First-principles data

[rev-vdW-DF2//r²SCAN+rVV10] bare W(110) slab, tetrakis(dimethylamido)hafnium adsorbed on a full inhibitor layer of pyrrole (bound by pyrrole → C4H4N* + ½ H2; 4.7 per nm²), less one molecule per cell,, slab cell with a surface area of 1.48 nm² (remark: not checked against measurements): energy of molecular adsorption, with negative values meaning bound = -0.97 eV
[DD-RSH-CAM] B-Ta2O5, substitutional C impurity at the O site (C(O)), 8f position, CN = 2 (Ta), average neighbour distance 1.92 Å (remark: this charge state isn't settled): dNN(C–Ta) at q = -2 = 1.86 Å, magnitude of the C displacement from its lattice site for defect charge -2 = 0.39 Å
[r²SCAN+rVV10//rev-vdW-DF2] reaction SiH3CH2CHCH2(a) → SiH2CH2CHCH2(a) + H(a) on PtSi(011), Si termination, b < a < c axis convention (remark: the same calculation in rev-vdW-DF2 missed its lab check; the saddle has no imaginary mode on a rigid slab; the barrier may be too low, as DFT didn't follow the whole path): reaction barrier measured from the adsorbed reactant = 0.35 eV, ETS relative to the gas-phase reactant = -1.68 eV
[RPBE//rev-vdW-DF2] splitting of chemisorbed CH3NC into adsorbed CH2NC and a hydrogen adatom on Si-terminated Mo5Si3(110) (remark: not checked against measurements): reaction energy with each species adsorbed separately = -0.07 eV
[DFT-HSE06] InP, substitutional B impurity at the In site (B(In)): dNN(B–P) at q = 0 = 2.10 Å, magnitude of the B displacement from its lattice site for defect charge 0 = 0.04 Å
[ωB97M-V//ωB97X-D3(BJ)] gaseous Si(OCH3)3(CH2CH2CH2): spin multiplicity of the ground state = 2
[transition-state theory on r²SCAN+rVV10] OH-terminated amorphous HfO2 (6.7 OH nm⁻²), tetrakis(dimethylamido)hafnium adsorbed on a full inhibitor layer of ethanethiol (bound by EtSH + OH* → C2H5S* + H2O; 3.3 per nm²), at a gas pressure of 10 Pa, in a 1.19 nm² simulation cell (remark: not checked against measurements; one patch of a glass that a learned potential made; with estimated vibrations): log10 of the equilibrium fractional coverage of the molecular (non-dissociated) precursor state at 250 °C, ignoring its reactions = -14.2
[HSE06 ΔSCF on r²SCAN geometries] amorphous InGaZnO4 with a low mass density of 5.24 g cm⁻³, In atom (neighbours O at 2.11, 2.12, 2.12, 2.14 and 2.29 Å; nearest metal Zn at 2.93 Å), pristine structure from quench run 1 (remark: not checked against measurements; a learned potential made the glass): In 3d BE shift vs. mean In BE of the defect-free film = -0.05 eV
[LAK with a full core hole on r²SCAN geometries] In-Zn-O in the amorphous phase (In:Zn at. ratio 1:1), O atom (neighbours In at 2.02 Å (which has 4 O), In at 2.04 Å (5 O), In at 2.27 Å (6 O)), quenched structure 2, no defects, broadening of 1 eV, energy axis shifted so the ZnO peak matches experiment (remark: not checked against measurements; a learned potential made the glass): σ_peak (O K-edge absorption, 1st of 4 peaks) = 0.77 Mb, X-ray absorption cross-section σ at the 2nd of 4 O K-edge peaks = 0.60 Mb, σ_abs at the 3rd of 4 O K-edge peaks = 0.70 Mb, absolute height of the 4th of 4 oxygen K-edge XAS peaks = 0.39 Mb
[rev-vdW-DF2 with HSE06 band edges] rhombohedral Sb2Te3, substitutional Ru impurity at the Sb site (Ru(Sb)), Δμi = 0 for all elements, relative to the elemental phases (remark: an unsure finite-size correction; not checked against measurements): formation energy ΔEf with the Fermi level at the center of the bandgap = 0.57 eV, favoured charge state with the Fermi energy at the middle of the band gap = -1 e
[dielectric-dependent range-separated hybrid r²SCAN] O_Se point defect in unsupported puckered 2D GeSe (remark: one charge is never the lowest in HSE06 (negative U); an unsure charge correction; such values missed their lab check): (-1/-2) double acceptor level above the valence band = 2.13 eV, (-1/-2) double acceptor level below the conduction band = 0.52 eV, ε(-1/-2) vs. vacuum = -3.38 eV
[ωB97M-V//r²SCAN+rVV10] atomic O adsorbed on bare α-Al2O3(1-102), coverage 0.82 per nm² (remark: not checked against measurements): electronic adsorption energy ΔE_ads, exothermic negative = -1.69 eV, adsorption energy with respect to 1/2 O2(g) = 0.98 eV
[HSE06 on r²SCAN geometries] amorphous In-Ga-Zn oxide (In:Ga:Zn = 1:3:6), O atom (bonded to 2 Ga and 2 Zn; 3.21 Å from the defect) at an O vacancy (charge +2; the missing O was bonded to 1 In and 2 Zn; nearest metals In at 2.3 Å, Zn at 2.6 Å, Zn at 2.9 Å, Zn at 2.9 Å and Zn at 3.1 Å) (remark: such values missed their lab check; a learned potential made the glass): ¹⁷O QCC (C_Q) = -1.62 MHz
[rev-vdW-DF2] gaseous AlCl3 in the saturated vapor over solid AlCl3, layered solid with C2/m symmetry and 2 formula units per primitive unit cell (remark: this method missed its lab check on differences between like compounds; melting and decomposition are ignored; this functional's sublimation energies depend on the pseudopotentials): mole fraction in the saturated vapor at a total pressure of 1 Torr = 0.0067
[DFT-r2SCAN] polar orthorhombic (Pca21) ZrO2, (011) film, biaxial in-plane strain of -2% (remark: not checked against measurements): a-axis lattice parameter = 5.180 Å, b = 5.077 Å, lattice constant c = 5.087 Å
[DFT-HSE06] Zr-doped Pca21 HfO2, 75% of cation sites, with (100)-layered dopants occupying adjacent cation planes in sequence, zero stress, Zr24Hf8O64 supercell, single domain, axis 1 ∥ long axis, axis 3 ∥ P (fluorite reference) (remark: not checked against measurements): piezoelectric modulus e33 = -1.38 C/m2, piezoelectric modulus e31 = -1.96 C/m2, piezoelectric modulus e32 = -1.70 C/m2, piezoelectric modulus e15 = -0.32 C/m2, piezoelectric modulus e24 = 0.62 C/m2
[DFT-r2SCAN] Co-on-Ru substitutional defect at a CsCl-type RuAl Σ5 (310)[001] symmetric tilt CSL boundary, solute coverage of 1.18 nm⁻² (remark: not checked against measurements; the functionals disagree on the sign): E_seg (best site, relative to the matching site in bulk RuAl, negative if bound) = -0.14 eV
[HSE06 on r²SCAN geometries] InAs (F-43m) with C on 3.12% of the As sites (5.6×10²⁰ cm⁻³), periodic array of neutral dopants, at the undoped r2SCAN+rVV10 lattice, no spin-orbit coupling (remark: this method missed its lab check): calculated ΔEg (undoped host, same hole density, jellium background) = -0.008 eV, optical band gap widening (undoped host, same hole concentration, jellium background) = 0.382 eV, optical effective mass m*_opt of the dopant-free host with as many holes and a uniform neutralizing background = 0.449 m_0, unscreened plasma frequency ħω_p (undoped host, same hole density, compensating jellium) = 1.31 eV
[r²SCAN+rVV10] previously adsorbate-free (110) face of rutile-structure TiO2 in which 2 fluorine atoms take the place of each of 0.9 oxygen atoms per nm², A = 1.15 nm² per surface cell (remark: a rebuilt layer, which a real surface needn't reach; sensitive to the slab's thickness): mean net atomic charge (Bader) before modification, surface Ti that gains 1 added F neighbors = 2.33 e, q_Ti from Bader analysis, averaged over surface Ti with 1 bonded added F, after modification = 2.38 e, ⟨d(Ti–O)⟩ of the intact back bonds before modification for surface Ti bonded to 1 of the added F atoms = 1.991 Å, avg. Ti-O back bond length, modified surface, intact bonds, surface Ti with 1 added F = 1.959 Å
[HISS] Al replacing In, plus added H, near the interface of an amorphous HfO2 layer on amorphous In2O3, 6.7 Å deep in a-In2O3, measured from interface 1 (remark: one site in one model; not checked against measurements): energy required to remove the H atom to a free atom, with the Fermi level at the VBM of amorphous In2O3 = 6.10 eV, binding energy with respect to atomic H (positive = exothermic binding) at EF = EV + Eg/2 of amorphous In2O3 = 4.62 eV, E_bind of H (isolated-atom reference, positive = stable against loss of the atom), EF at the amorphous In2O3 CBM = 3.14 eV
[HISS] single F-for-O substitution in an amorphous oxide with cation composition In:Ga:Zn = 2:2:1, EF − E_CBM = 0, vs. ½F2 and ½O2 (remark: a learned potential made the glass; not checked against measurements; some sites trap no further electrons; some of its traps are shallow in r2SCAN, and may ionise in a larger cell): site-to-site standard deviation of the formation energy in charge state -1 = 0.46 eV
[transition-state theory on ωB97M(2)//PBE0-D3(BJ)] gas-phase reaction TiBr4 + H2 → TiHBr3 + HBr (remark: not checked against measurements): decadic logarithm of the rate per molecule (s⁻¹) at T = 200 °C with 100 Pa of the co-reactant = -15.7, decadic logarithm of the rate per molecule (s⁻¹) at T = 300 °C with 100 Pa of the co-reactant = -12.1, decadic logarithm of the rate per molecule (s⁻¹) at T = 400 °C with 100 Pa of the co-reactant = -9.5
[r²SCAN+rVV10] Y,H-codoped monoclinic Hf0.5Zr0.5O2 (P21/c) with Y on 3.12% of cation sites and H on 1.56% of anion sites, fully relaxed, single Zr16Hf15YO63H SQS: beta angle of the monoclinic unit cell = 99.2 degrees, volume per cation = 34.81 Å^3
[ωB97M-V//ωB97X-D3(BJ)] gaseous SO2Br, name: bromodioxosulfur: O 2p AO contribution to the ionized MO (vertical ionization) = 35 %, Br 4p AO contribution to the ionized MO (vertical ionization) = 32 %, S 3p AO contribution to the ionized MO (vertical ionization) = 15 %, S 3s AO contribution to the ionized MO (vertical ionization) = 13 %, ionized-orbital character not attributable to occupied free-atom shells (vertical ionization) = 5 %, rms radius of the orbital vacated by ionization without geometry relaxation = 1.8 Å
[DFT-PBEsol] ruthenium adatom on platinum (111), no chemical reaction with the support (remark: the same calculation in r2SCAN+rVV10 missed its lab check): binding energy relative to the free atom (positive = bound) = 5.27 eV
[DFT-HSE06] C [Fd-3m, #227], O–As complex (O(C)–As(C)), most stable geometry for each charge state (remark: the pair may not be bound; a charge isn't stable at this strain): (+2/+1) transition level above the valence band maximum under -2% biaxial (001) in-plane strain, for the lowest-energy orientation = -0.335 eV, (+2/+1) transition level above the valence band maximum under +2% biaxial (001) in-plane strain, for the lowest-energy orientation = -0.021 eV
[r²SCAN+rVV10 on r²SCAN geometries] K interstitial in a-La2O3, +1 charge state, Fermi level at the middle of the gap, averaged over supercells using the most stable site in each (remark: not checked against measurements; a learned potential made the glass; the glass settled further in some cells): solution energy relative to bulk K = -1.25 eV, formation energy with μ_K set to the energy of an isolated K atom = -2.17 eV
[r²SCAN+rVV10] α-cristobalite SiO2(101) slab bearing 4.9 single silanols (≡Si-OH) per square nanometer of surface, band of the O-H stretch of OH bonded to Si (the higher in wavenumber of 2 such; one mode per cell) at the reacting site after the step O-H* + SiH2I2 → O-SiH2I* + HI, A_cell = 1.6 nm² (remark: the product may have lower forms): bond length averaged over the stretching bonds = 0.960 Å, axial component of the bond's Cartesian interatomic force constant = 50.4 eV/Å²
[ωB97X-D3(BJ)] gaseous SnPhCl3⁻, doublet, anion of: trichloro(phenyl)tin: net Hirshfeld charge on the Sn atom = 0.35 e, Hirshfeld charge on the phenyl ligand = -0.30 e, min. signed Hirshfeld charge on one Cl atom = -0.37 e, highest Hirshfeld charge on any Cl atom = -0.31 e, Hirshfeld spin on Sn = 0.50, Hirshfeld spin population on the phenyl ligand = 0.09
[DFT (LDA)] polar Pca2₁ Hf0.5Zr0.5O2 with cation-site fractions of 12.5% Ga and 12.5% Ta, zero stress, single Hf12Zr12Ga4Ta4O64 SQS cell, homogeneous polarization switching with polar and spacer layers interchanged (remark: not checked against measurements): energy of the switched state relative to the initial state, with the dopant sites unchanged = 12.3 meV per formula unit, ½ΔP on switching, c-axis component = 48.3 μC/cm2
[scalar-relativistic LDA] isolated neutral Li–Xe atom pair, lowest-energy state found, with respect to the isolated atoms (remark: not checked against measurements): potential energy of interaction with the atoms 2.4 Å apart = 0.270 eV, potential energy of interaction with the atoms 2.6 Å apart = 0.109 eV, potential energy of interaction with the atoms 2.8 Å apart = 0.031 eV, potential energy of interaction with the atoms 3 Å apart = -0.009 eV, potential energy of interaction with the atoms 3.25 Å apart = -0.034 eV, potential energy of interaction with the atoms 3.5 Å apart = -0.046 eV
[DFT-r2SCAN] amorphous indium gallium zinc oxide with an atomic ratio of In:Ga:Zn = 3:2:1, O atom (bonded to 2 In and 2 Ga; 3.17 Å from the defect) at an O vacancy holding two H (charge +2; as one H on metal and a hydroxyl; the missing O was bonded to 2 In and 1 Zn; nearest metals In at 1.9 Å, Zn at 2.3 Å, In at 2.6 Å, Ga at 2.9 Å and Ga at 3.3 Å) (remark: such values missed their lab check; a learned potential made the glass; the sign means little, as η is near 1): ¹⁷O QCC (C_Q) = -2.97 MHz, EFG asymmetry parameter η = 1